In3GaSe4 (Cmmm), -1.5% uniaxial strain along [001]
functional: r²SCAN
density of states N(E) averaged over approximately EF ± 0.2 eV: 0.352 states/eV per atom
elastic strain energy: 0.872 meV per atom
σ_uniaxial (tensile > 0): -0.858 GPa

ordered Ta₀.₅Nb₀.₅C (Imm2), cell parameters taken from TaNbN₂
functional: MS2
density of states N(E) averaged over approximately EF ± 0.2 eV: 0.740 states/eV per atom
⟨vF⟩: 3.577 10⁵ m/s